Q: What does PET-OMat-S (machine-learned potential) give for a sheet of HfSn3S4Se4?
A: The mixing energy relative to isostructural HfSSe and SnSSe sheets is 28.54 meV/atom.